Simulation summary

| Formula | Space group | Functional | Remark | Result |
|---|---|---|---|---|
| Rb2P2SO5 | Imm2, no. 44 | mTASK | - | hole conductivity effective mass (directional harmonic mean) 2.392 m0 |
| YSeF (yttrium selenide fluoride) | P63mc, no. 186 | DFT-r2SCAN | - | hole conductivity effective mass (directional harmonic mean) 1.620 m0 |
| BaAg2SiTeS2Se | Cm, no. 8 | DFT-r2SCAN | - | hole conductivity effective mass (directional harmonic mean) 0.490 m0; maximum zone-centre phonon frequency ω_max of the modelled cell 522.7 1/cm |
| SnGeSi4 | Imm2, no. 44 | mBJ | - | hole conductivity effective mass (directional harmonic mean) 0.205 m0 |
| MgCdZn2Se2S2 | C2 | r2SCAN+D3(BJ)-ATM | - | hole conductivity effective mass (directional harmonic mean) 0.422 m0; mixing energy relative to MgCdZn2Se4 and MgCdZn2S4 in the I-42m structure 4.040 meV/atom |
| Ag4Zr2Se3S3 | Cm, no. 8 | DFT-r2SCAN | - | hole conductivity effective mass (directional harmonic mean) 0.683 m0 |
| HgAlTeBr | P3m1, no. 156 | mTASK | doubtful | hole conductivity effective mass (directional harmonic mean) 1.389 m0 |
| RbLuRuH6 | F-43m, no. 216 | DFT-PBEsol | doubtful | hole conductivity effective mass (directional harmonic mean) 3.537 m0 |